Simulation summary

When ordered Al0.5In0.5GaZnO4 [No. 6] (-1.5% uniaxial strain along [100]) is calculated with LDA, the average electron effective mass is 0.22 m_e.

When MgCd2Zn2S5 [R3m] (at 6 GPa) is calculated with rVV10+U, the average electron effective mass is 0.18 m_e.

We ran rev-vdW-DF2 on Sn3CdO4 [No. 8] (on the lattice of Sn3GeO4) and found that its average electron effective mass is 0.47 m_e.

When ordered Cd0.25Mg0.5Zn0.25O [No. 6] is calculated with PBEsol+D3, the average electron effective mass is 0.24 m_e.

We ran PBEsol on PbFCl-type SrFCl (+1.5% uniaxial strain along [100]) and found that its average electron effective mass is 0.55 m_e.

When ordered Hf0.75Zr0.25O2 [No. 115] (+1% uniaxial strain along [100]) is calculated with PBE (remark: doubtful: the differences between the cells may be largely numerical noise or rounding), the average electron effective mass is 1.04 m_e.

We ran mBJ on AgLiNb2O6 [R3] (on the lattice of NaLiNb2O6) (remark: doubtful) and found that its average electron effective mass is 1.86 m_e.

We ran r2SCAN+rVV10 on Y2Zr2O7 [Fd-3m] (-2.4% biaxial strain in the (001) plane, other dimensions held) and found that its average electron effective mass is 0.75 m_e.